Simulation summary

Crystal  Space group  Functional  Lowest optical phonon at the zone centre (negative if imaginary) [cm⁻¹]
MoNbS$_{2}$Se$_{2}$  P-6m2  r2SCAN+D3(BJ)  25.64